First-principles data

1. GaF₃(011̄2) surface with one added formula unit of GaF₃, ligand transfer F* + Hhfac → hfac* + HF, which hands hfac to the added Ga atom (originally bonded to 6 F), lateral cell area of 2.01 nm²: r2SCAN+rVV10 (remark: a surface atom is also pulled from its site) length of the new O-Ga bond in the product 1.90 Å
2. bare GaAs(111)A(2×2) slab, reaction H2O(g) → OH* + H* (dissociative adsorption; OH goes to the Ga atom and H to the As atom) at two bonded surface atoms (bare Ga and bare As), 1.66 nm² slab cell: r2SCAN+rVV10 length of the new O-Ga bond in the product 1.82 Å, length of the new H-As bond in the product 1.51 Å